Compound & System & Theory & Remark & Result \\
\hline
low-density a-InGaZnO₄ (ρ = 5.53 g/cm³) & Ga atom (neighbours O at 1.82, 1.83, 1.85 and 1.87 Å; nearest metal Ga at 2.89 Å), defect-free, melt-quenched sample 8 & r2SCAN ΔSCF & not checked against measurements; a learned potential made the glass & ΔBE(Ga 2p) relative to the Ga mean in the defect-free film 0.24 eV \\
SiH₃Cl on the (0001) face of low-quartz SiO₂ bearing 9.7 geminal silanol groups per nm² & adsorbed without dissociation, 0.70/nm² & HSE06-D3//r2SCAN+rVV10 & the same calculation in r2SCAN+rVV10 missed its lab check & E_slab+ads − E_slab − E_ads,free -0.31 eV \\